DFT results

When SrAg2P4O12 in P4/nbm (temperature: 600 K) is calculated with r2SCAN meta-GGA, the upper cut-off frequency enclosing 50% of the integrated spectral thermal conductivity κ(ω) is 88 1/cm and the upper cut-off frequency enclosing 90% of the integrated spectral thermal conductivity κ(ω) is 640 1/cm.